DFT results

Formula	Theory	Remark	Result
SiN_ads → N_ads + Si_ads on the (0001) surface of ruthenium	harmonic transition-state theory on optB88-vdW//rev-vdW-DF2	the same calculation in rev-vdW-DF2 missed its lab check on barriers	log₁₀ of the forward rate constant kf (s⁻¹) at 200 °C 8.9; log₁₀ of the forward rate constant kf (s⁻¹) at 300 °C 9.6; log₁₀ of the forward rate constant kf (s⁻¹) at 400 °C 10.0; base-10 logarithm of the per-site reverse rate constant in s⁻¹ at 300 °C and unit coverages 5.4
HBr_ads → Br_ads + H_ads on the (111) surface of molybdenum	harmonic transition-state theory on optB88-vdW//rev-vdW-DF2	the same calculation in rev-vdW-DF2 missed its lab check on barriers; the saddle is mainly another motion than the bond's breaking	log₁₀ of the forward rate constant kf (s⁻¹) at 200 °C 12.5; log₁₀ of the forward rate constant kf (s⁻¹) at 300 °C 12.6; log₁₀ of the forward rate constant kf (s⁻¹) at 400 °C 12.7; base-10 logarithm of the per-site reverse rate constant in s⁻¹ at 300 °C and unit coverages -9.1; base-10 logarithm of the reactive sticking coefficient at 300 °C 0.0